First-principles data

According to r2SCAN-D4//ωB97X-D3(BJ), the gas-phase dissociative ionization e⁻ + P(NHMe)3 → P(NHMe)2 + NHMe⁺ (rearranged) + 2 e⁻ (remark: not checked against measurements) has a thermochemical reaction threshold ΔE(0 K) of 9.16 eV.

According to ωB97M-V/SMD//B3LYP-D4, the aqueous cleavage of the Si-O bond of Si(OSiH3)F2-OSiH3 (a cluster model of SiO2) by acid hydrolysis with H3O⁺ (6 further explicit waters, etchant at 1 mol/L, associative path) (remark: this method missed its lab check; probably too high, as the hydronium must stay beside the bond) has a ΔG(INT3, adduct) vs. separated reactants at 25 °C of 52.3 kJ mol⁻¹, a ΔG$_{TS4}$ relative to the sum of the isolated reactants (Si-O scission, T = 25 °C) of 54.1 kJ mol⁻¹ and a G(product complex) − G(separated reactants) at 25 °C of 42.3 kJ mol⁻¹.